1. a free-standing (001) film of 4 cation layers cut from polar orthorhombic (Pca21) ZrO2, polar axis c, with 1 × (F⁻ added on the positive face and O replaced by F on the negative face) per 27 Å² cell: one-shot HSE06 on r²SCAN+rVV10 orbitals and geometries (remark: not checked against measurements; rough, as the bare film leaves this phase) formation energy per surface charge pair from the bare film and HF, with H2O as byproduct (negative values are favorable) -1.286 eV
2. freestanding HfO2 membrane with (110) faces and 2 cation layers, derived from the tetragonal P42/nmc polymorph, indices w.r.t. 3.6×3.6×5.2 Å cell, O swapped for 2 F on both sides, 2× per side per 26 Å²: LDA on r²SCAN+rVV10 geometries (remark: not checked against measurements; the film left that phase as it relaxed, and what it became depends on the search; the bare film was held to its symmetry) formation energy of the F-substituted slab from the clean slab and HF with loss of H2O, per O replaced by 2 F (negative if favourable) -3.765 eV
3. isolated slab with 8 metal-atom layers built from bulk ferroelectric Pca21 Hf0.5Zr0.5O2 in the (011) orientation, polar axis c, Hf and Zr in alternate planes, in-plane lattice relaxed, with areas as cut, with 1 × (OH⁻ added on the positive face and H⁺ added on the negative face) per 37 Å² cell: LDA on r²SCAN+rVV10 geometries (remark: not checked against measurements; rough, as the bare film leaves this phase) ΔE_rxn per pair of charges added to the faces (clean-slab reference, H2O consumed, exothermic if negative) 0.113 eV